Calculated properties

The 193Ir Mössbauer spectrum of Ir6Al2B (Fm-3m) was studied in r2SCAN, where its Mössbauer quadrupole splitting of iridium equals -2.18 mm/s, its electric field gradient (EFG) Vzz at iridium nuclei equals -14.1 ×10²¹ V/m² and its EFG asymmetry parameter η at the Ir site equals 0.00. Within r2SCAN, the 193Ir Mössbauer spectrum of FeCoRhIr (Pmmm) is found to have a Mössbauer quadrupole splitting of iridium of 1.55 mm/s, an electric field gradient (EFG) Vzz at iridium nuclei of 9.91 ×10²¹ V/m² and an EFG asymmetry parameter η at the Ir site of 0.28. Within GW (G0W0@r2SCAN), MgCd7O8 (P3m1) is found to have a computed band gap of 1.6 eV. Substitutional niobium on the molybdenum site in double perovskite Sr2MgMoO6 (I4/m) (in the growth that favours it most) was studied in r2SCAN with HSE06 band edges, where its E_form at the VBM (q = 0) equals 1.29 eV and its E_form at the VBM (q = -1) equals 2.21 eV. Within r2SCAN with spin–orbit coupling, BaSr2CrF8 (P-1) is found to have an orbital magnetic moment of chromium with spins along [1 0.75 0.38] of -0.033 μB and an orbital magnetic moment of chromium with spins along [1 −0.44 −0.24] of -0.011 μB. EuMn(CO3)2 (R-3) was studied in r2SCAN with spin–orbit coupling, where its m_orb(Eu) for M ∥ c equals -0.018 μB, its m_orb(Mn) for M ∥ c equals 0.001 μB, its Eu orbital moment for magnetization along the a axis equals -0.016 μB and its Mn orbital moment for magnetization along the a axis equals 0.002 μB. Within r2SCAN, Rh2Si (Pnma) is found to have a minimum unscreened plasma energy over polarizations of 2.89 eV. the GeO2/Ge(001) heterojunction with Te replacing an interfacial Ge atom (0.78×10¹⁴ per cm²) was studied in r2SCAN (remark: an idealized interface; this method failed its lab check), where its energy of segregation from the germanium interior to the interface equals -1.24 eV and its upward shift of the GeO2 band edges relative to germanium caused by the dopant equals 0.01 eV. orthorhombic SiP2 (Pbam) was studied in r2SCAN with spin–orbit coupling, where its intrinsic Seebeck coefficient along the a axis at 600 K equals 407 μV/K and its undoped c-axis Seebeck coefficient at 600 K equals -1072 μV/K. Ni15PtZn4 (P4/mmm) was studied in r2SCAN with spin–orbit coupling, where its m_orb(Pt) for M ∥ c equals 0.097 μB and its Pt orbital moment for magnetization along the a axis equals 0.124 μB. Within r2SCAN+U, ZnMo2O4 (Fd-3m) is found to have a per-axis rms displacement of Zn atoms from equilibrium at 298 K of 0.077 Å, a per-axis rms displacement of Mo atoms from equilibrium at 298 K of 0.065 Å and a per-axis rms displacement of O atoms from equilibrium at 298 K of 0.077 Å. CrMnZn2 (Pm) was studied in r2SCAN with spin–orbit coupling, where its Cr orbital magnetic moment (spin quantization axis along [102]) equals -0.016 μB, its Mn orbital magnetic moment (spin quantization axis along [102]) equals 0.009 μB, its orbital magnetic moment of chromium with spins along the b axis equals -0.016 μB and its orbital magnetic moment of manganese with spins along the b axis equals 0.008 μB.